{"compound": "ordered Sn0.5Ge0.5O2", "space_group": "#65", "method": "PBE0@PBE", "calculated minimum direct band gap [eV]": 3.492}
{"compound": "cubic RbPbI3", "method": "SevenNet-l3i5 (machine-learned potential)", "E_f [eV per atom]": -1.06}
{"compound": "Ba2ZrTiO6", "space_group": "P4/mmm", "system": "at 8 GPa", "method": "CHGNet 0.3.0+D3(BJ) (machine-learned potential)", "average volume per atom [Å3/atom]": 13.4}
{"compound": "Ti2TaNbB8", "space_group": "Pmmm", "system": "+1.5% biaxial strain in the (100) plane", "method": "PBEsol", "average volume per atom [Å3/atom]": 8.9}
{"compound": "MgSiO3", "space_group": "#155", "method": "PBE", "E_f [eV per atom]": -2.62, "expt.": "MgSiO3 (enstatite, Pbca): formation enthalpy = -1548.9 kJ/mol, or -3.2107 eV/atom (298 K)"}
{"compound": "Sr2WReO6", "space_group": "#225", "method": "SCAN", "near-Fermi-level density of states (DOS, window half-width ≈ 0.2 eV) [states/eV per atom]": 0.319}
{"compound": "AgCuSc2S4", "space_group": "#82", "method": "PBEsol", "lowest zone-center optical phonon frequency (negative if imaginary) [cm-1]": 34.87}
{"compound": "B3NP2", "space_group": "#44", "system": "+3% biaxial strain in (100), no Poisson relaxation", "method": "PBE", "remark": "doubtful", "conduction-band effective mass [m₀]": 0.39}